Computed values

At the r²SCAN+rVV10 level, C12H14N2O6S in C2/c shows a shortest C–H bond length of 1.08 Å, a shortest C–O bond length of 1.21 Å, a closest C–C contact distance of 1.39 Å, a shortest C–N bond length of 1.40 Å and a shortest O–S bond length of 1.42 Å.
According to r²SCAN, In6Sc5Zr in Immm has a shortest Sc–In bond length of 3.13 Å and a shortest Zr–In bond length of 3.15 Å.
At the r²SCAN level, AlGaSrZn2 in I4mm shows a shortest Ga–Al bond length of 2.59 Å, a shortest Zn–Ga bond length of 2.59 Å and a shortest Sr–Ga bond length of 3.33 Å.
According to r²SCAN, MgO3Po in Pnma has a shortest Po–O bond length of 2.05 Å and a shortest Mg–O bond length of 2.07 Å.
According to r²SCAN+rVV10, Pb2S6UY in R3 has a shortest U–S bond length of 2.61 Å, a shortest Y–S bond length of 2.69 Å and a shortest Pb–S bond length of 2.94 Å.
At the r²SCAN level, Ca2Ga3Ge in Pmm2 shows a closest Ga–Ga contact distance of 2.40 Å, a shortest Ga–Ge bond length of 2.43 Å, a shortest Ca–Ga bond length of 3.27 Å and a shortest Ca–Ge bond length of 3.27 Å.
At the r²SCAN level, O12P2STaY in Cc shows a shortest S–O bond length of 1.44 Å, a shortest P–O bond length of 1.49 Å, a shortest Ta–O bond length of 1.90 Å and a shortest Y–O bond length of 2.16 Å.
According to r²SCAN+rVV10, GeRbScTe3 in P2_1/m has a shortest Ge–Te bond length of 2.66 Å, a shortest Sc–Te bond length of 2.89 Å and a shortest Rb–Te bond length of 3.61 Å.
According to r²SCAN, TaWB in Cmcm has a closest B–B contact distance of 1.90 Å, a shortest Ta–B bond length of 2.39 Å and a shortest W–B bond length of 2.46 Å.
According to r²SCAN, Nb5PdPt4 in P4/mmm has a closest Nb–Nb contact distance of 2.80 Å, a closest Pd–Pd contact distance of 2.80 Å and a closest Pt–Pt contact distance of 2.80 Å.
At the r²SCAN level, Ca2Co5Ge4 in Fmmm shows a shortest Co–Ge bond length of 2.27 Å and a shortest Ca–Ge bond length of 3.12 Å.
According to r²SCAN, AlCo4Sc5 in P4/mmm has a shortest Sc–Co bond length of 2.67 Å and a shortest Sc–Al bond length of 2.95 Å.
At the r²SCAN level, B4Hf2Mn5 in Fmmm shows a shortest Mn–B bond length of 1.96 Å and a shortest Hf–B bond length of 2.62 Å.
At the r²SCAN level, BaEu2O10Si3 in P2_1/m shows a shortest Si–O bond length of 1.61 Å, a shortest Eu–O bond length of 2.24 Å and a shortest Ba–O bond length of 2.70 Å.
At the r²SCAN+rVV10 level, Cl6CsOsTl in C2 shows a shortest Os–Cl bond length of 2.33 Å, a shortest Tl–Cl bond length of 3.06 Å and a shortest Cs–Cl bond length of 3.37 Å.
According to r²SCAN, Li4O5Ta in I4/m has a shortest Ta–O bond length of 1.96 Å and a shortest Li–O bond length of 2.03 Å.